| Compound | Symmetry | Theory | Average volume per atom [A^3/atom] |
|---|---|---|---|
| C₁₃H₁₀N₄S₅ | C2 | r2SCAN+D3(BJ) | 12.2 |
| CGePb₆ | Cmm2 | r²SCAN | 35.0 |